DFT results

rhombohedral CsMgB3F12 (R3c, No. 161) / r2SCAN / D_calc 2.88 g/cm3 / E_compound − E_competing phases 2 meV/atom / E_coh 5.13 eV per atom
Si3PCl (Pmn21) / vdW-DF-cx / D_calc 2.26 g/cm3 / E_compound − E_competing phases 50 meV/atom
hexagonal Rh2FeCuO5 (P63/mmc, No. 194) / r2SCAN+U / D_calc 6.63 g/cm3 / E_compound − E_competing phases 19 meV/atom
monoclinic Hf3P4 (Pm, No. 6) / r2SCAN+rVV10 / D_calc 9.02 g/cm3 / E_compound − E_competing phases 65 meV/atom / E_coh 6.11 eV per atom / electronic density of states at the Fermi level N(EF) 0.23 per eV per atom
monoclinic VCu4O4 (P21/m, No. 11) / r2SCAN+U / D_calc 6.15 g/cm3 / E_compound − E_competing phases 42 meV/atom
orthorhombic ordered Sr0.5Ca0.5NdCo2 (Pmm2, No. 25) / r2SCAN / D_calc 5.61 g/cm3 / E_compound − E_competing phases 147 meV/atom / electronic density of states at the Fermi level N(EF) 0.60 per eV per atom
monoclinic Ge3As2Se3 (P2, No. 3) / r2SCAN+rVV10 / D_calc 4.74 g/cm3 / E_compound − E_competing phases 46 meV/atom / E_coh 3.47 eV per atom
Ni3Ge2 (R-3m) / r2SCAN / D_calc 8.24 g/cm3 / E_compound − E_competing phases 6 meV/atom / E_coh 4.61 eV per atom / electronic density of states at the Fermi level N(EF) 0.60 per eV per atom
triclinic WY2BaTe6 (P-1, No. 2) / r2SCAN / D_calc 5.72 g/cm3 / E_compound − E_competing phases 81 meV/atom / E_coh 4.44 eV per atom / electronic density of states at the Fermi level N(EF) 0.07 per eV per atom
monoclinic Cu3Y2As4 (P21/m, No. 11) / r2SCAN+rVV10 / D_calc 6.96 g/cm3 / E_compound − E_competing phases 80 meV/atom / E_coh 4.47 eV per atom / electronic density of states at the Fermi level N(EF) 0.12 per eV per atom
monoclinic Y2Ba2S5 (P2/m, No. 10) / r2SCAN / D_calc 4.04 g/cm3 / E_compound − E_competing phases 70 meV/atom / E_coh 5.41 eV per atom
orthorhombic Ti2NiLa4N7 (Immm, No. 71) / r2SCAN / D_calc 6.31 g/cm3 / E_compound − E_competing phases -31 meV/atom / E_coh 6.06 eV per atom / electronic density of states at the Fermi level N(EF) 0.06 per eV per atom
trigonal Th2PON (P3m1, No. 156) / r2SCAN / D_calc 9.01 g/cm3 / E_coh 7.15 eV per atom
SmCuO3 (Pnma) / r2SCAN+U / D_calc 7.33 g/cm3 / E_compound − E_competing phases 53 meV/atom
rhombohedral Ga2C3N6 (R-3c, No. 167) / r2SCAN+rVV10 / D_calc 3.49 g/cm3 / E_coh 5.38 eV per atom
hexagonal W2TiCoS6 (P63/mcm, No. 193) / r2SCAN+rVV10 / D_calc 6.80 g/cm3 / E_compound − E_competing phases 54 meV/atom / E_coh 5.49 eV per atom / electronic density of states at the Fermi level N(EF) 0.17 per eV per atom
FeNb4Te4 (P4/mcc) / r2SCAN / D_calc 5.55 g/cm3 / E_compound − E_competing phases -29 meV/atom / E_coh 4.87 eV per atom / electronic density of states at the Fermi level N(EF) 0.44 per eV per atom
trigonal Cs3Sb3O8 (P-3m1, No. 164) / r2SCAN / D_calc 5.11 g/cm3 / E_compound − E_competing phases 182 meV/atom / E_coh 3.79 eV per atom
rhombohedral Li4O3 (R3m, No. 160) / r2SCAN / D_calc 2.20 g/cm3 / E_compound − E_competing phases 22 meV/atom / E_coh 3.82 eV per atom / electronic density of states at the Fermi level N(EF) 0.08 per eV per atom
rhombohedral Cr2Mn2BaF12 (R3m, No. 160) / r2SCAN / D_calc 3.71 g/cm3 / E_compound − E_competing phases 44 meV/atom / E_coh 4.74 eV per atom
monoclinic RuBa3O5 (P21/m, No. 11) / r2SCAN / D_calc 6.55 g/cm3 / E_compound − E_competing phases 13 meV/atom / E_coh 5.34 eV per atom / electronic density of states at the Fermi level N(EF) 0.26 per eV per atom
monoclinic GaHgTeSeBr (Cm, No. 8) / r2SCAN+rVV10 / D_calc 6.06 g/cm3 / E_compound − E_competing phases 51 meV/atom / E_coh 2.60 eV per atom
monoclinic PtSrSe2 (C2/m, No. 12) / r2SCAN / D_calc 6.87 g/cm3 / E_compound − E_competing phases 234 meV/atom / E_coh 4.28 eV per atom
tetragonal BiPb2TlSe4 (P4/mmm, No. 123) / r2SCAN+rVV10 / D_calc 8.37 g/cm3 / E_compound − E_competing phases 95 meV/atom / E_coh 3.23 eV per atom / electronic density of states at the Fermi level N(EF) 0.21 per eV per atom
orthorhombic ZrCa3O5 (Pmc21, No. 26) / r2SCAN / D_calc 3.98 g/cm3 / E_compound − E_competing phases 51 meV/atom / E_coh 6.29 eV per atom
triclinic TcTaLaO6 (P1, No. 1) / r2SCAN / D_calc 7.10 g/cm3 / E_compound − E_competing phases 97 meV/atom / E_coh 6.72 eV per atom
tetragonal ZrMnO4 (I41md, No. 109) / r2SCAN / D_calc 5.28 g/cm3 / E_compound − E_competing phases 117 meV/atom / E_coh 6.14 eV per atom
monoclinic SnIn2Ba2N4 (P21/m, No. 11) / r2SCAN / D_calc 5.70 g/cm3 / E_compound − E_competing phases 74 meV/atom / E_coh 3.90 eV per atom / electronic density of states at the Fermi level N(EF) 0.27 per eV per atom
cubic Fe4Sr3O9 (Im-3, No. 204) / r2SCAN+U / D_calc 3.97 g/cm3 / E_compound − E_competing phases 63 meV/atom
rhombohedral ScMnMgO4 (R-3m, No. 166) / r2SCAN+U / D_calc 3.94 g/cm3 / E_compound − E_competing phases 42 meV/atom
triclinic ZrFeO4 (P1, No. 1) / r2SCAN+U / D_calc 4.79 g/cm3 / E_compound − E_competing phases 66 meV/atom
Bi2O3 (R3) / r2SCAN / D_calc 4.87 g/cm3 / E_coh 3.73 eV per atom; vs measured: Bi2O3 (P21/c): cohesive energy = 1735.6 kJ/mol (298 K, enthalpy of atomisation at 298.15 K); Bi2O3 (α (bismite), P21/c): density = 9.371 g/cm³ (298 K, X-ray density)